{"formula": "gas-phase dissociative ionization e⁻ + SiF(OMe) → SiF⁺ + OCH3 + 2 e⁻", "xc": "PBE0-D3(BJ)//ωB97X-D3(BJ)", "remark": "not checked against measurements", "minimum energy thermochemically required for the reaction at 0 K [eV]": 12.25}
{"formula": "hydroxylated wurtzite ZnO(0001), with 5.6 bridging OH per nm²", "case": "C atom (in C2H6GaO; bonded to 3 H and C) of the adsorbed product of the step O-GaEt2* + H2O → O-GaEt(OH)* + C2H6 (earlier: GaEt3 binds at O-H and loses Et as C2H6), coverage 0.92 per nm²", "xc": "r2SCAN ΔSCF on r2SCAN+rVV10 geometries", "remark": "its lab check passed, but had no case like this; the slab has an unscreened polarization field; the slab's own field lowers the top's lines by roughly 0.2 eV against the substrate's; the product may have lower forms", "binding energy E_b of the carbon 1s level with respect to the vacuum level of the surface without adsorbates (calibrated to one measured line) [eV]": 288.53}
{"formula": "InGaZnO4", "sg": "P2/m, #10", "case": "nitrogen–silicon defect pair (N_O–Si_Ga), Ga and Zn ordered in rows, charge +1, spin 1/2, on the O site with 2 Ga and 2 Zn at a mean 2.03 Å, about C1 symmetry, nucleus: N with 1 Si at 1.76 Å, 1 Ga at 1.99 Å and 1 Zn at 2.04 Å, part of the defect and with the most spin", "xc": "HSE06 hybrid DFT", "¹⁴N principal hyperfine coupling constant (smallest in magnitude) [MHz]": -5.45, "intermediate-magnitude principal value of the ¹⁴N hyperfine tensor [MHz]": -6.26, "¹⁴N hyperfine A-tensor eigenvalue with the largest absolute value [MHz]": 112, "core spin-polarisation contribution to the ¹⁴N Fermi contact term [MHz]": -39.7}
{"formula": "[CuF(H2O)5]⁺ + F⁻ ⇌ [CuF2(H2O)4] + H2O in water", "xc": "r2SCAN-D4/SMD//B3LYP-D4 with 12 explicit outer waters", "remark": "the same calculation in ωB97M-V/SMD missed its lab check; the method's mean absolute error on like measurements is 1.9 log units; a structure keeps a stray imaginary mode", "log10 K_assoc at T = 25 °C": -1.6}
{"formula": "the Ni vacancy on Al/Ni-terminated D513 Ni2Al3(11-20)", "case": "ideal cut", "xc": "RPBE", "remark": "not checked against measurements; this ideal face wouldn't be stable in equilibrium", "effective energy of formation at 300 °C with respect to the bulk stoichiometric crystal [eV]": 0.28}
{"formula": "gaseous arsenic trichloride (AsCl3)", "case": "As atom (bonded to 3 Cl), isolated-molecule calculation", "xc": "RPBE ΔSCF on r2SCAN+rVV10 geometries", "remark": "its lab check passed, but lacked some of these elements", "As 3d5/2 XPS peak shift in binding energy, referenced to As with 3 bonded H neighbours in AsH3 vapour [eV]": 2.32}
{"formula": "TiAl3", "sg": "I4/mmm, #139", "case": "slip on (112) with slip vector [1-10], interlayer distance across the slip plane: 2.29 Å", "xc": "r2SCAN meta-GGA", "magnitude of the slip displacement vector [Å]": 5.410}
{"formula": "adsorbate-free Cu(111)", "case": "surface Cu atom (bonded to 9 Cu, and to W of the adsorbate; level with the adsorbate-free surface's top heavy atom) beside reacted W(CO)6 (split into C5O5W (on Cu) and CO (on Cu)), adsorbate coverage of 1.14 per nm²", "xc": "RPBE ΔSCF on r2SCAN+rVV10 geometries", "remark": "its lab check passed, but had no case like this; other products may be lower", "Cu 2p3/2 binding energy (referenced to the Fermi level, calibrated to one measured line) [eV]": 932.68, "binding energy offset of the copper 2p3/2 photoemission peak from the substrate's own peak [eV]": -0.13}
{"formula": "gaseous Si(CH3)(OSiH3)2(OSi(CH3)2(N(CH3)2))", "xc": "ωB97X-D3(BJ)", "molecular dipole moment [D]": 1.31}
{"formula": "wurtzite Al0.75Sc0.25N with Y on 4.17% of the cation sites", "case": "stress-free, one quasi-random Al34Sc12Y2N48 cell, uniform polarization reversal through the layered hexagonal structure", "xc": "HSE06 on r2SCAN+rVV10 geometries", "theoretical bandgap energy (at the transition state) [eV]": 3.00}
{"formula": "ceria (CeO2)", "case": "substitutional fluorine on the oxygen site", "xc": "DD-RSH-CAM", "remark": "this method missed its lab check on levels", "ZPL energy for hole capture by the 0 charge state [eV]": 3.42, "lattice relaxation energy for hole capture by the 0 charge state [eV]": 1.03, "avg. phonon energy (h⁺ capture at q = 0) [meV]": 65, "lower limit on the Huang–Rhys factor for hole capture by a center of charge 0": 16.0, "ΔE_b (classical, nonradiative hole capture, q = 0) [eV]": 1.39, "vertical emission energy for radiative hole capture by the 0 state [eV]": 2.39}
{"formula": "adsorbate-free Ir(111)", "case": "surface Ir atom (bonded to 9 Ir, and to Si of the adsorbate; 0.1 Å above the adsorbate-free surface's top heavy atom; one of 2 alike) beside the adsorbed product of the step SiMe3* → SiMe2* + Me* (earlier: SiMe3(NMe2) dissociates at its bond to NMe2), adsorbate coverage of 0.98 per nm²", "xc": "r2SCAN ΔSCF on r2SCAN+rVV10 geometries", "remark": "its lab check passed, but had no case like this; the product may have lower forms", "Ir 4f7/2 binding energy (referenced to the Fermi level, calibrated to one measured line) [eV]": 60.38, "binding energy offset of the iridium 4f7/2 photoemission peak from the substrate's own peak [eV]": -0.43, "ΔBE_initial(Ir 4f7/2) vs. substrate peak [eV]": -0.55, "screening component of the substrate-referenced iridium 4f7/2 binding-energy shift [eV]": 0.12}
{"formula": "otherwise clean Si(001)-2×1, with one Ge atom just under the site", "case": "reaction SiH2* → SiH* + H* (decomposition of an adsorbed fragment; the group's H moves to a surface Si atom that is bonded to its site) bridging neighbouring atoms of two dimers in one row (Si and Si), 2.36 nm² cell", "xc": "RPBE//r2SCAN+rVV10", "remark": "not checked against measurements", "reaction energy for forming the product at the most favorable site found [eV]": -0.48}
{"formula": "clean ruthenium (0001) surface", "case": "reaction [C5H14NSi]* + Ru(dmpd)2 → dmpd* + [C5H14NSi]Ru(dmpd)* (Ru(dmpd)2 = bis(2,4-dimethylpentadienyl)ruthenium) at a full inhibitor layer of (dimethylamino)trimethylsilane (bound by SiMe3(NMe2) → SiC5H14N* + ½ H2; 1.9 per nm²), lateral cell area: 1.57 nm²", "xc": "rev-vdW-DF2//r2SCAN+rVV10", "remark": "not checked against measurements; from a constrained structure, not a true saddle", "energy of the transition state with respect to the separated reactants [eV]": 3.45, "E_TS − E_IS, with the adsorbed state as initial state (IS) [eV]": 3.60}
{"formula": "amorphous Si3N4 surface with 4.3 NH2 and 4.3 NH groups per nm²", "case": "C atom (in C4F5; bonded to 2 C and F; C-C 1.33 to 1.43 Å, C-F 1.37 Å) of reacted hexafluorobutadiene (split into C4F5 (on N) and F (on Si)), adsorbate coverage of 0.86 per nm²", "xc": "r2SCAN+rVV10", "remark": "one small patch, and a learned potential made the glass; the surface is metastable, as it has a lower form; other products may be lower", "height h above the top non-H atom of the adsorbate-free slab [Å]": 1.8}
{"formula": "gaseous AlMe3(NMe3)", "case": "name: trimethyl(trimethylamine)aluminium", "xc": "ωB97M-V without VV10//ωB97X-D3(BJ)", "molecular dipole moment [D]": 4.84}
{"formula": "polar orthorhombic (Pca21) HfO2 with Sn on 6.25% of the cation sites", "case": "(111) film at -2% biaxial strain, one quasi-random Hf30Sn2O64 cell", "xc": "r2SCAN+rVV10", "ECN(Sn)": 6.7, "average bond length of Sn [Å]": 2.109, "ECN(Hf)": 6.8, "average bond length of Hf [Å]": 2.117, "ECN(O)": 3.4, "average bond length of O [Å]": 2.115}
{"formula": "sinoite (Si2N2O)", "case": "substitutional titanium on the silicon site, charge -2, spin 1, about C1 symmetry, nucleus: Si with 1 O at 1.64 Å and 3 N at 1.64 to 1.75 Å, 3.31 Å from the atom with the most spin", "xc": "HSE06 hybrid DFT", "remark": "this charge is never the stable one; the ground state is unsure; the isotropic part lacks core polarization", "smallest-magnitude principal value of the ²⁹Si hyperfine tensor [MHz]": -23.6, "²⁹Si hyperfine parameter A_2 (principal values ordered by magnitude) [MHz]": -24.5, "²⁹Si HF tensor principal value A_ii (largest in magnitude) [MHz]": -26.6}
{"formula": "SiH2 adsorbed on Co/Si-terminated CoSi2(110)", "xc": "optB88-vdW//rev-vdW-DF2", "remark": "the same calculation in rev-vdW-DF2 missed its lab check", "reaction energy of formation from gaseous SiH4 and gaseous H2 [eV]": -0.57}
{"formula": "[Te(NH2)]⁻ → NH2 + Te⁻ (gas phase)", "xc": "ωB97M-V//ωB97X-D3(BJ)", "remark": "not checked against measurements", "dissociation energy D_0 [eV]": 1.87}
{"formula": "polar o-HfO2 (011) (bulk Pmn2_1, free-standing slab, 5 cation layers)", "case": "indexed on a 3.4 × 5.1 × 3.8 Å cell, 1×2 cell, with 1 × (O²⁻ added on the positive face and O²⁻ taken off on the negative face) per 87 Å² cell", "xc": "r2SCAN+rVV10", "remark": "not checked against measurements; it may have no barrier to the lower form; only metastable", "film-center polar displacement along the bulk polar direction divided by the bulk polar displacement [%]": 85, "modulus of the in-plane polar displacement u_IP (cations relative to anions, slab centre) [Å]": 0.165, "out-of-plane cation displacement relative to the anions at the slab centre (towards the positive face) [Å]": 0.210}
{"formula": "tetragonal rutile SnO2", "case": "iron interstitial", "xc": "r2SCAN with HSE06 band edges", "remark": "a lower state may be missing; less sure for a partly filled d or f shell; an unsure finite-size correction; the host's gap may be too narrow", "(4+/3+) level relative to the valence band maximum [eV]": 0.40, "(4+/3+) level's depth below the conduction band minimum [eV]": 2.45, "(3+/2+) level relative to the valence band maximum [eV]": 1.62, "(3+/2+) level's depth below the conduction band minimum [eV]": 1.23}
{"formula": "gas-phase dissociative electron attachment e⁻ + In(OiPr) → In + OiPr⁻", "xc": "PBE0-D3(BJ)//ωB97X-D3(BJ)", "remark": "not checked against measurements", "minimum energy thermochemically required for the reaction at 0 K [eV]": 1.70}
{"formula": "the gas-phase dissociative electron attachment e⁻ + Se(OMe)2 → Se(OMe)⁻ + OCH3", "xc": "PBE0-D3(BJ)//ωB97X-D3(BJ)", "remark": "not checked against measurements", "minimum energy thermochemically required for the reaction at 0 K [eV]": 0.51}